Calculated properties

- LuNbO4 [P21]: PBEsol (remark: doubtful: it includes the strain energy of another functional's geometry) ΔHf -3.2 eV/atom
- InGaSb2 [Pmn21]: PET-OMat-S (machine-learned potential) ΔHf -0.1 eV/atom
- SnPt2S3Se3 [Cm]: MACE-MPA-0+D3(BJ) (machine-learned potential) ΔHf -0.4 eV/atom
- LiK2As [Cmcm]: LDA ΔHf -0.5 eV/atom
- Hg2MgS3 [P3m1]: PET-OMat-S (machine-learned potential) ΔHf -0.5 eV/atom
- Al8N2As4SbP [Fmm2]: LDA (remark: doubtful: it includes the strain energy of another functional's geometry) ΔHf -0.5 eV/atom
- FeB-type lanthanum monosilicide: PET-MAD-S 1.6 (machine-learned potential) ΔHf -0.8 eV/atom [experimental value: formation enthalpy = -130 kJ/mol (298 K)]
- NiFeBeSi [F-43m]: PET-OMat-S (machine-learned potential) ΔHf -0.5 eV/atom
- ZrTiSeS5 [Pm]: LDA (remark: doubtful: it includes the strain energy of another functional's geometry) ΔHf -1.3 eV/atom
- CoRuGeSi [P21]: PBEsol ΔHf -0.4 eV/atom
- Sn4Au4Sc3Lu [P-43m]: PET-OMAD-S (machine-learned potential) ΔHf -0.8 eV/atom
- CdSb (cadmium monoantimonide) [Pbca]: revPBE (remark: doubtful: it includes the strain energy of another functional's geometry) ΔHf 0.0 eV/atom [experimental value: formation enthalpy = -0.0746 eV/atom (298 K)]